Calculations on the reaction O-H* + Ru(acac)2(CO)2 → O-Ru(acac)(CO)2* + Hacac (Ru(acac)2(CO)2 = bis(acetylacetonato)dicarbonylruthenium) at a full inhibitor layer of (dimethylamino)trimethylsilane (bound by SiMe3(NMe2) + H* → SiC3H9* + C2H7N; 0.7 per nm²) on methylated amorphous SiO2 (a model of SiOCH), with 2.8 Si-CH3 and 1.4 OH per nm² (1.45 nm² cell, gas at 10 Pa) with transition-state theory on rev-vdW-DF2//r2SCAN+rVV10 (remark: not checked against measurements; from a constrained structure, not a true saddle; one patch of a glass that a learned potential made; the slab may have a lower form; the top may be a constrained point on the way into the layer; with estimated vibrations) yield an Arrhenius parameter E_a for the rate constant from the adsorbed state at 250 °C of 2.22 eV, a lg(k/s⁻¹) for the reaction starting from the adsorbed state, 250 °C of -9.7, a lg(k_rev/s⁻¹), T = 250 °C of 4.4 and a log10 of the reaction probability at 250 °C of -20.8.